Simulation summary

With optB88-vdW//rev-vdW-DF2, we obtain for HCOO(ads) on Ru(10-15) precovered with cyclopentadienyl (Cp) groups at 1.8 per nm² (surface cell area 1.69 nm²) (remark: the same calculation in rev-vdW-DF2 missed its lab check on clean surfaces; the clean surface's cell may differ in width) a change in adsorption energy from the clean surface (positive if weaker) of -0.17 eV.
With optB88-vdW//rev-vdW-DF2, we obtain for Mo((CH3)3CN)2(N(CH3)2)2 adsorbed on Mo(321) precovered with 5.4 Si per nm² (surface cell area 1.67 nm²) (remark: the same calculation in rev-vdW-DF2 missed its lab check on clean surfaces; an adsorbed state may be short-lived; the clean surface was searched harder than the layer) a change in adsorption energy from the clean surface (positive if weaker) of 1.74 eV.